DFT results

Compound  Space group  System  Functional  Remark  Substitution energy [eV]
orthorhombic NiPt$_5$As  Pmmm, #47  Ga dopant on an As site, 1 of 4 replaced  DFT-r2SCAN  doubtful: the run may have ended in a false, metastable or unconverged electronic or spin state  -0.87